{"compound": "silanol-terminated SiO₂ (α-cristobalite, (101) face) with 4.9 single ≡Si–OH sites per nm²", "system": "Si atom (in Cl3H2HfO3Si; bonded to O and 3 Cl) of the adsorbed product of the step Hf-O-H* + SiCl4 → Hf-O-SiCl3* + HCl (earlier: HfCl4 binds at O-H and loses Cl as HCl, then H2O replaces the grafted group's Cl with OH, releasing HCl (three times)), coverage 0.61 per nm²", "method": "r2SCAN+rVV10", "remark": "the product may have lower forms", "Si-O bond distance [Å]": 1.60, "smallest bonded Si–Cl distance [Å]": 2.03, "distance from Si to its farthest bonded Cl neighbor [Å]": 2.04, "height z (z = 0 at the top heavy atom of the adsorbate-free surface) [Å]": 2.5}